PBE+D3 gives a 2D form of monoclinic InSe (2 monolayers) a cleavage energy of 0.45 J m-2.

r2SCAN+D3(BJ) predicts that a sheet of PtTe in R-3m (2 layers) has a cleavage energy of 0.74 J m-2.

rVV10 gives a 2D form of VNi$_{3}$Te$_{8}$ in C2/m (2 monolayers) a cleavage energy of 0.60 J m-2.

PBE+D3(BJ) predicts that a 2D form of NiClI in R3m (1 monolayer) has a cleavage energy of 0.30 J m-2.